Formula; Space group; Case; Method; Remark; Result; lab value
RbCdBiI₆; P312; at 4.5 GPa; DFT (r2SCAN); -; atomic volume 38.5 A^3/atom; -
ZrMn₂; I4/mmm; -; DFT (r2SCAN); -; "density 7.840 g cm⁻³; mean nearest-neighbour distance 2.463 Å; lattice parameter a 2.836 Å; lattice parameter c 10.59 Å; average Zr-site bond length (8 nearest neighbors) 2.873 Å"; -
Pt5S3Se5Te2; P3m1; -2% biaxial strain in the (0001) plane; r2SCAN+D3(BJ); -; "N(E) within ~0.4 eV of EF 0.209 states/eV per atom; elastic strain energy 9.450 meV atom⁻¹; mean in-plane stress (negative in compression) -3.536 GPa"; -
Fe₃Al (triiron aluminide); Fm3̄m; (001)-plane biaxial strain: +2%; hybrid DFT (HSE06); -; magnetization M 2.03 μ_B/atom; unstrained Fe3Al (Fm-3m): saturation moment per atom = 1.3 μB
LaZrCu₂Ga₂; P6̄m2; -; DFT (PBEsol); -; electron-phonon resistivity at 300 K 112.8 μΩ·cm; -
In3AsN2; Cmc21; -; PBEsol+D3(BJ); doubtful: it includes the strain energy of another functional's geometry; E_f -0.12 eV atom⁻¹; -
Nb₃W₅; I4̄m2; -; DFT (r2SCAN); -; "basal-plane resistivity due to electron-phonon scattering at 300 K 4.536 μΩ·cm; c-axis ρe-ph at 300 K 6.187 μΩ·cm; EPC constant λ 0.220; electron MFP at 300 K 19.17 nm"; -
ordered MgS₀.₂₅Se₀.₅Te₀.₂₅; P4̄m2; -1.6% uniaxial deformation along [110]; DFT (r2SCAN); without LO-TO splitting; ω_max(Γ) 347 cm^-1; -
CaAl2Te4; P4/nbm; +1% biaxial strain in the (001) plane, other dimensions held; ωB97X; -; computed bandgap 6.13 eV; -
InAl₂P₂As; I4̄m2; (110)-plane biaxial strain: -1.5%; DFT (r2SCAN); -; "elastic strain energy 3.892 meV atom⁻¹; mean in-plane stress (negative in compression) -1.835 GPa"; -
YLaSi₂; Pmc2₁; -; r2SCAN+SOC; -; atomic volume 23.9 A^3/atom; -
In3AlTe6; R3; -; PBEsol+D3; -; atomic volume 29.7 A^3/atom; -
SrPtZn2Ga; Imm2; -; OFR2; -; atomic volume 19.7 A^3/atom; -
MgTl₂SiSe₄; I4̄2m; same cell size and shape as MgTl₂SiTe₄; r2SCAN0; -; computed minimum vertical band gap 2.429 eV; -
α-iron disilicide; -; -; WC; -; N(E) within ~0.4 eV of EF 0.411 states/eV per atom; -
MgZrIrIn; F4̄3m; -; DFT (PBEsol); -; "zero-frequency electronic refractive index (directional average) 4.511; extraordinary minus ordinary refractive index 0.000"; -